Computed values

ωB97X-D3(BJ) gives gaseous MnCp(C2Me2)(CO) (name: (2-butyne)(carbonyl)(cyclopentadienyl)manganese) (remark: a ground state's spin is unsure) a distance from the Mn centre to the nearest ligand C atom of 1.791 angstrom, a longest center-to-ligand Mn–C distance of 2.263 angstrom, a C-Mn-C2Me2 angle of 96 degrees, a carbon–manganese–cyclopentadienyl angle of 123 ° and a C2Me2-Mn-Cp angle of 141 degrees.